First-principles data

ordered Ge$_{2.5}$Si$_{1.5}$C in R3m, No. 160, +3% biaxial strain in the (0001) plane, other dimensions held by MACE-MPA-0 (machine-learned potential) -> energy difference ΔE with respect to the unstrained lattice 17.40 meV atom⁻¹, half-trace of the in-plane stress tensor (compression negative) 4.920 GPa
ZnS in P3m1, -3.6% biaxial strain in the (0001) plane by PBE -> energy difference ΔE with respect to the unstrained lattice 26.12 meV atom⁻¹, half-trace of the in-plane stress tensor (compression negative) -5.823 GPa
Hf$_{3}$Zr$_{2}$S$_{3}$Se$_{7}$ in P3m1, No. 156, +1.5% biaxial strain in the (0001) plane, other dimensions held by rVV10 -> energy difference ΔE with respect to the unstrained lattice 4.950 meV atom⁻¹, half-trace of the in-plane stress tensor (compression negative) 2.025 GPa
Al7PAs6 in Imm2, +1% biaxial strain in the (001) plane by r2SCAN (remark: doubtful: it includes the strain energy of another functional's geometry) -> energy difference ΔE with respect to the unstrained lattice 4.564 meV atom⁻¹